Computed values

According to HSE06, a neutral Ga-on-Al antisite in Ga3AlP4 [I212121] (32-atom cell, from the pure elements) (remark: doubtful: it includes the strain energy of another functional's geometry) has a formation energy E_f of 0.4 eV.
At the PET-OMat-S (machine-learned potential) level, a neutral vanadium-on-Au antisite defect in Ag2 Au1 S4 V1 [I-42m] (supercell size: 32 atoms, reference: pure elements) shows a formation energy E_f of -1.1 eV.
According to PET-MAD-S 1.6 (machine-learned potential), a neutral S self-interstitial (S_i) in Cd1 S5 Se1 Zn5 [Cm] (supercell size: 36 atoms, reference: pure elements) has a formation energy E_f of 1.7 eV.
At the SevenNet-0 (machine-learned potential) level, a neutral vacancy on the O sublattice (VO) in Ge1 Mg2 O4 [Fddd] (supercell size: 28 atoms, reference: pure elements) shows a formation energy E_f of 3.8 eV.
At the PBEsol level, a neutral vacancy on the Pd sublattice (VPd) in Nb3 Pd1 [Pm-3n] (32-atom supercell, Nb-rich conditions) shows a formation energy E_f of 3.1 eV.
According to MACE-MPA-0 (machine-learned potential), a neutral Li interstitial in Li2MgRuO4 [P2/m] (32-atom cell, from the pure elements) (remark: doubtful) has a formation energy E_f of -0.8 eV.
At the PBEsol level, the neutral N interstitial (N_i) in Ag1 In12 Mg3 [P4/mmm] (supercell size: 32 atoms, reference: pure elements) shows a formation energy E_f of 0.6 eV.
According to r2SCAN+rVV10, the neutral Ni interstitial (Ni_i) in trigonal BaSi2 [P-3m1] (54-atom supercell, Si-rich conditions) has a formation energy E_f of 0.9 eV.
According to HSE06, a neutral vacancy on the N sublattice (VN) (next to 1 Al, 2 Ga and 1 Sc) in Al2 Ga3 N8 Sc3 [P-4] (supercell size: 32 atoms, reference: pure elements) (remark: doubtful: it includes the strain energy of another functional's geometry) has a formation energy E_f of 4.0 eV.
According to HSE06, a neutral Ge-on-Pd antisite defect (GePd) in Ge1 Pd3 Sr2 [R-3m] (supercell size: 24 atoms, reference: pure elements) (remark: doubtful: it includes the strain energy of another functional's geometry) has a formation energy E_f of 1.0 eV.
According to HSE06, a neutral Ga self-interstitial (Ga_i) in Ga1 In7 Te8 [C2] (supercell size: 32 atoms, reference: pure elements) (remark: doubtful: it includes the strain energy of another functional's geometry) has a formation energy E_f of 2.1 eV.
At the PBEsol level, a neutral Sn interstitial in Sn5Ge5Si6 [P3m1] (48-atom cell, from the pure elements) shows a formation energy E_f of 1.1 eV.